| formula | symmetry | case | method | remark | result |
|---|---|---|---|---|---|
| α-Al2O3 | - | C_{O}-Zn_{Al}, charge -1, spin 1, about C1 symmetry, nucleus: Al with 5 O at 1.87 to 2.01 Å and 1 C at 1.91 Å, 1.91 Å from the atom with the most spin | r2SCAN on HSE06 geometries | - | quadrupole coupling constant C_Q(²⁷Al) -13.5 MHz; ∫(ρ↑ − ρ↓) dV over the atom's Voronoi cell 0.007 electrons |
| wurtzite AlN | No. 186 | C_{N}-Ti_{Al}, charge -1, spin 1/2, about Cs symmetry, nucleus: Al with 4 N at 1.85 to 1.90 Å, 3.14 Å from the atom with the most spin, mean of 2 alike | PBEsol on HSE06 geometries | the sign means little, as η is near 1 | quadrupole coupling constant C_Q(²⁷Al) 2.69 MHz |